WGe2 in Fmmm; LDA (VWN); D(E) averaged from about 0.4 eV below to about 0.4 eV above E$_F$ 0.283 states/eV per atom
Ag1 Al3 Cu1 in #107, neutral Cu-on-Ag antisite (CuAg), 45 atoms per supercell, pure elements as reference; DFT (PBEsol); defect formation enthalpy ΔH$_f$ -0.06 eV
Al3 Ga1 In2 Sb6 in #115, neutral F interstitial (F$_{i}$), 24 atoms per supercell, pure elements as reference; r²SCAN+D3(BJ)-ATM (remark: doubtful: it includes the strain energy of another functional's geometry); defect formation enthalpy ΔH$_f$ -2.93 eV
In2 N1 P1 in #8, neutral In vacancy defect (VIn) (site 5 of 6), 36-atom simulation cell; HISS (remark: doubtful: the moment doesn't fit the electron count, so bands are partly filled on this k-mesh); calculated widest gap in the density of states around E$_F$ 0.387 eV; calculated electronic gap between occupied and empty levels 0.000 eV; M$_{tot}$ per cell 2.501 Bohr magnetons; maximum spin magnetic moment on a single atom 0.797 Bohr magnetons
Co1 Ni4 Pt1 in #65; hybrid DFT (HSE06) (remark: doubtful: the cell isn't fully relaxed); D(E) averaged from about 0.4 eV below to about 0.4 eV above E$_F$ 0.311 states/eV per atom; spin polarization around the Fermi energy -33.60 %; maximum spin magnetic moment on a single atom 2.319 Bohr magnetons
Cr6 Ge6 Zr1 in #191, neutral Ge vacancy defect (VGe) (site 1 of 3), 39 atoms per supercell, pure elements as reference; DFT (r2SCAN); defect formation enthalpy ΔH$_f$ 2.58 eV
Sn1 V8 in #139; DFT (r2SCAN); enthalpy of formation -0.03 eV atom⁻¹
HfSnSe2Te2 in P3m1, I substituting for Te (next to 3 Sn), 1 in 8; r²SCAN+D3(BJ); substitution energy -0.78 eV
Cd2 S1 Se5 Te2 Zn6 in #8; Stillinger-Weber (force field); K$_0$ 68 GPa
As1 Cd8 Mg8 S4 Te11 in #5; DFT-LDA (remark: doubtful: the moment doesn't fit the electron count, so bands are partly filled on this k-mesh); maximum spin magnetic moment on a single atom 0.555 Bohr magnetons
Al5 Rh1 Ru4, (110) film, ~9 Å thick ({310} of the parent cubic lattice), outermost Al replaced by In; hybrid DFT (HSE06); work function Φ 3.97 eV
As3 Ga6 N1 P2 in #6, Zn replacing Ga (ZnGa) (site 6 of 6), on 1 of 12 sublattice sites; TM (remark: doubtful: it includes the strain energy of another functional's geometry); substitution energy 0.88 eV